Calculated properties

TiW₂MoAl₁₂ [No. 25]
functional: r2SCAN+SOC
density of states within about 0.4 eV of the Fermi level: 0.371 states/eV per atom

Cu3Sn2Bi [P63/mmc]
functional: r2SCAN+SOC
density of states within about 0.4 eV of the Fermi level: 0.371 states/eV per atom

ZnIn4Ga5 [P1], Li substituting for Ga (site 1 of 5), 1 in 15
functional: LDA
density of states within about 0.4 eV of the Fermi level: 0.397 states/eV per atom

Y₅AgCu₂ [No. 140], neutral Cu on the Y site (Cu_Y) (12-fold site), simulation box of 32 atoms
functional: r2SCAN+D3(BJ)
density of states within about 0.4 eV of the Fermi level: 1.051 states/eV per atom

Ca₂Pd₃Si [No. 166], neutral Pd-site vacancy (V_Pd), simulation box of 24 atoms
functional: r2SCAN
density of states within about 0.4 eV of the Fermi level: 0.339 states/eV per atom

MoFeIr₆ [No. 123]
functional: PBEsol+SOC
remark: not the ground state
density of states within about 0.4 eV of the Fermi level: 0.900 states/eV per atom
largest spin moment on one atom: 2.806 μB
largest orbital moment on one atom, in size: 0.093 μB

LaBCO [No. 99], O-site Br (Br_O) (site 3 of 4), sublattice concentration 1/28
functional: TM
density of states within about 0.4 eV of the Fermi level: 0.352 states/eV per atom

Ga4NP2Sb [Pmm2], neutral Ga vacancy (next to 4 P), 32-atom cell
functional: r2SCAN
density of states within about 0.4 eV of the Fermi level: 0.164 states/eV per atom

HfWZn₄ [No. 216], neutral W-site vacancy (V_W), simulation box of 24 atoms
functional: LAK
remark: doubtful: the average over energy may be far from the value at the Fermi level itself, and can even change the other way
density of states within about 0.4 eV of the Fermi level: 0.452 states/eV per atom

Pd₉Sn₂Bi [No. 123], neutral Sn on the Pd site (Sn_Pd) (site 3 of 4), simulation box of 24 atoms
functional: PBEsol
density of states within about 0.4 eV of the Fermi level: 0.532 states/eV per atom

Hf₃Zn₃N [No. 227], Zn-site Ge (Ge_Zn) (6-fold site), sublattice concentration 1/12
functional: r2SCAN
density of states within about 0.4 eV of the Fermi level: 0.521 states/eV per atom

ordered InSbSe₀.₅Te₂.₅ [No. 8], neutral Te on the In site (Te_In) (6-fold site), simulation box of 30 atoms
functional: r2SCAN+D3(BJ)
density of states within about 0.4 eV of the Fermi level: 0.260 states/eV per atom